Calculated properties

At the GFN1-xTB (tight binding) level, β-N4Si3 (P63/m, #176) (pressurized to 1.5 GPa) shows an enthalpy relative to the P31c phase of -38.46 meV per atom.